Computed values

the reaction RuCp2* → Ru(Cp)* + (Cp)* on Ru(10-15) precovered with 8.9 CO per nm² (1.69 nm² cell) was studied in r2SCAN+rVV10//rev-vdW-DF2 (remark: the same calculation in rev-vdW-DF2 missed its lab check on clean surfaces' barriers; the saddle has no imaginary mode on a rigid slab; any barrier to entering the layer is left out), where its transition-state energy relative to the gas-phase reactant equals -1.31 eV.
a shorted FeCAP made of (001)-oriented Pca21 Hf₀.₅Zr₀.₅O₂ and (111)-oriented, titanium-terminated TiN electrodes (8 cation planes thick, ordered alloy, rock-salt TiN strained to fit the film, abrupt single-domain model, polarization counted from cubic fluorite, with Pt in place of the metal of the electrode's first plane at its top interface, polarized away from the top interface, at the interface that the polarization points toward) was studied in r2SCAN+rVV10 (remark: not checked against measurements; an electrode reconstructed; the film became distorted at an interface; the film reconstructed here), where its area-normalised count of contacts from film zirconium to electrode titanium equals 13.9 per nm², its shortest Zr(film)–Ti(electrode) distance equals 2.93 Å and its average Zr–Ti contact length (Zr in the film, Ti in the electrode) equals 3.40 Å.
C trapped at a vacancy of Nb in NbSi₂ in P6₂22, #180 (C coordinated by 4 Si, vacancy formation energy included, referenced to diamond and elemental Nb) was studied in PBEsol on rescaled r2SCAN geometries (remark: not checked against measurements), where its energy of solution ΔE_sol (ZPE not included) equals 5.76 eV.
gaseous Hf(NiPr2)(OMe)3 (name: (diisopropylamido)trimethoxohafnium) was studied in PBE0-D3(BJ)//ωB97X-D3(BJ) (remark: not checked against measurements; the ion is at best metastable), where its EA_adiab equals -0.61 eV and its first VDE of the corresponding monoanion equals 0.48 eV.